DFT results

r²SCAN predicts that rock-salt ScAs (Fm-3m) has a −ΔE$_{rxn}$ for H$_{2}$ uptake of 0.00 eV per molecule and a relative mass taken up as H$_{2}$ in the first step of 0.00 %.